alpha-V2Zn3O8; r2SCAN+D4; mass per unit volume 4.96 g/cc; formation energy ΔEcp relative to the most competing phases -11 meV atom⁻¹ [experimental value: density 5000 kg/m³]
1T-HfTe2; DFT-r2SCAN; mass per unit volume 7.38 g/cc; energy of cohesion 4.63 eV/atom; density of states at the Fermi level 0.076 per eV per atom
RbAgSn3 [I4mm]; r2SCAN+rVV10; mass per unit volume 6.32 g/cc; formation energy ΔEcp relative to the most competing phases 11 meV atom⁻¹; energy of cohesion 3.06 eV/atom; density of states at the Fermi level 0.38 per eV per atom
BaAlF5 [P212121]; DFT-r2SCAN; mass per unit volume 4.59 g/cc; formation energy ΔEcp relative to the most competing phases -6 meV atom⁻¹; energy of cohesion 5.50 eV/atom [experimental value: density 4.53 g/cm³ (α, orthorhombic, powder)]
In2SeS [R3m]; r2SCAN+rVV10; mass per unit volume 5.07 g/cc; formation energy ΔEcp relative to the most competing phases 13 meV atom⁻¹; energy of cohesion 3.44 eV/atom
Sr3LaV3O10 [P4/mmm]; DFT-r2SCAN; mass per unit volume 5.73 g/cc; formation energy ΔEcp relative to the most competing phases 5 meV atom⁻¹; energy of cohesion 6.17 eV/atom; density of states at the Fermi level 0.25 per eV per atom
BaRuP [P4/nmm]; DFT-r2SCAN; mass per unit volume 5.43 g/cc; formation energy ΔEcp relative to the most competing phases -16 meV atom⁻¹; energy of cohesion 4.89 eV/atom; density of states at the Fermi level 0.58 per eV per atom
AgSc5S8 [C2/m]; DFT-r2SCAN; mass per unit volume 3.37 g/cc; formation energy ΔEcp relative to the most competing phases 50 meV atom⁻¹; energy of cohesion 5.26 eV/atom
Sn2CuCoHf2 [I-42d, #122]; DFT-r2SCAN; mass per unit volume 10.44 g/cc; formation energy ΔEcp relative to the most competing phases -70 meV atom⁻¹; energy of cohesion 5.09 eV/atom
Ta2Zr3C5 [R-3m, #166]; r2SCAN+rVV10; mass per unit volume 9.52 g/cc; formation energy ΔEcp relative to the most competing phases 5 meV atom⁻¹; energy of cohesion 8.27 eV/atom; density of states at the Fermi level 0.24 per eV per atom
Al2Co3B2 [Cmmm, #65]; DFT-PBEsol; mass per unit volume 6.27 g/cc; formation energy ΔEcp relative to the most competing phases 39 meV atom⁻¹; density of states at the Fermi level 0.62 per eV per atom
La6IrO12 [R-3]; DFT-r2SCAN; mass per unit volume 6.64 g/cc; formation energy ΔEcp relative to the most competing phases -12 meV atom⁻¹; energy of cohesion 6.54 eV/atom